First-principles data

| Compound | Symmetry | Case | Theory | Remark | Lowest optical phonon at the zone centre (negative if imaginary) [cm⁻¹] |
|---|---|---|---|---|---|
| Ta₄N₃ | I4/mmm, #139 | [001] axis strained uniaxially by +2.4% | PET-OMat-S (machine-learned potential) | - | 76.66 |
| Mn₃FeAl₄ | P4/mmm, #123 | - | HSE03 | doubtful: it relaxed to a cell whose proportions differ from the given one's by over 8% | 88.21 |